DFT results

Formula & Symmetry & Case & Functional & Remark & Result \\
\hline
Pb2SSe & - & sheet & HSE06 & doubtful & VBM depth below vacuum 4.54 eV \\
TaNbCo4 & P-6m2 & - & PBEsol & - & cell volume per atom 12.2 Å^3/atom \\
Pd2Te2SeS & P3m1 & P3m1 order with 12% unlike pairs & PET-OMat-S (machine-learned potential) & doubtful: it includes the strain energy of another functional's geometry & formation energy from the elements -0.25 eV/atom \\
CuAu-ordered InGaSb₂ & - & - & LDA & - & cell volume per atom 30.7 Å^3/atom \\
rhombohedral ZnTlGaO₄ & R3m & at a pressure of 4.5 GPa & revPBE & - & calculated direct band gap 0.602 eV \\
B2PN & - & sheet & GFN1-xTB (tight binding) & - & CBM effective mass 0.55 m₀ \\
MnP-type nickel germanide & - & - & PBE & - & average DOS within approximately ±0.2 eV of the Fermi level 0.277 states/eV per atom \\
trigonal MoVS₂Se₂ & P3m1 & +3% equibiaxial strain in (0001), other strain components zero & PBE+D3(BJ) & - & magnetic moment 0.13 Bohr magnetons per atom \\